DFT results

## iron [No. 229], in tension along [100], other stresses relaxed
PBEsol results
spacing of the Fe-Fe neighbours stretched most by the load at 12.5% strain in tension: 3.137 Å
spacing of the Fe-Fe neighbours stretched most by the load at 15% strain in tension: 3.206 Å
spacing of the Fe-Fe neighbours stretched most by the load at 16.2% strain in tension: 3.241 Å
spacing of the Fe-Fe neighbours stretched most by the load at 17.5% strain in tension: 3.276 Å
spacing of the Fe-Fe neighbours stretched most by the load at 18.6% strain in tension: 3.305 Å
spacing of the Fe-Fe neighbours stretched most by the load at 20% strain in tension: 3.346 Å